Relaxed structures from a DFT study of the aqueous oxidation of the Si-Ge bond of SiH(OH)2-GeH3 (a cluster model of SiGe) by ClO⁻; 3 further explicit waters

They can include metastable forms and fragments. Learned potentials proposed many of the starting structures.

The reactants' complex (1 Cl, 1 Ge, 12 H, 6 O and 1 Si atoms, charge -1, singlet), relaxed in B3LYP-D4 in a continuum of water:
21
pbc="F F F"
O 0.472 -0.907 1.878
Si 0.465 -1.968 0.625
O 1.582 -1.621 -0.538
Ge -1.729 -2.097 -0.35
O -0.275 1.472 1.248
Cl -1.052 2.349 2.476
O 2.051 2.316 0.319
O -1.322 1.544 -1.177
O 1.258 0.712 -1.824
H 0.143 0.04 1.691
H 0.877 -3.278 1.182
H 1.457 -0.778 -1.063
H -1.687 -1.999 -1.893
H -2.421 -3.437 -0.005
H -2.665 -0.972 0.15
H 2.744 1.906 0.857
H 1.191 2.06 0.765
H -2.034 0.889 -1.229
H -1.029 1.533 -0.218
H 0.3 0.934 -1.745
H 1.672 1.3 -1.149

The products' complex (1 Cl, 1 Ge, 12 H, 6 O and 1 Si atoms, charge -1, singlet), relaxed in B3LYP-D4 in a continuum of water:
21
pbc="F F F"
O 2.735 0.052 0.151
Si 1.689 1.131 -0.504
O 0.93 2.047 0.622
Ge -0.845 0.848 -2.402
O 0.592 0.304 -1.406
Cl 1.592 -1.784 2.372
O -0.187 -2.143 -0.249
O -0.55 0.566 2.307
O -2.37 -0.746 0.675
H 2.416 -0.553 0.868
H 2.483 2.043 -1.343
H 0.339 1.563 1.267
H -1.525 -0.463 -2.805
H -1.715 1.729 -1.496
H -0.271 1.621 -3.598
H 0.357 -2.164 0.57
H 0.158 -1.362 -0.734
H 0.085 -0.171 2.454
H -1.27 0.151 1.773
H -2.98 -1.327 1.153
H -1.663 -1.345 0.324

An intermediate (1 Cl, 1 Ge, 12 H, 6 O and 1 Si atoms, charge -1, singlet), relaxed in B3LYP-D4 in a continuum of water:
21
pbc="F F F"
O -1.752 1.094 0.81
Si -0.189 0.699 1.346
O 0.201 2.257 2.038
Ge 1.624 0.869 -0.27
O -0.36 -1.006 0.575
Cl -1.552 -2.084 1.262
O 1.882 -2.683 0.737
O -0.761 -1.543 -2.106
O -2.517 0.67 -1.836
H -2.031 1.975 1.101
H -0.103 0.058 2.684
H 0.308 2.988 1.411
H 1.708 -0.124 -1.454
H 1.591 2.289 -0.897
H 2.989 0.77 0.461
H 1.117 -2.07 0.668
H 2.571 -2.266 0.199
H 0.037 -1.287 -2.593
H -0.539 -1.354 -1.164
H -2.271 0.843 -0.899
H -1.954 -0.097 -2.075
